DFT results

## Ti substituting for Ni at the (110) twin boundary in MnP-type NiSi, 1.47 solute atoms per nm²
r²SCAN results
minimum Ti-Si distance: 2.42 Å
minimum Ti-Ni distance: 2.52 Å
QTAIM (Bader) atomic charge of the Ti solute: 1.28 e
expansion normal to the boundary relative to the clean boundary: 0.09 Å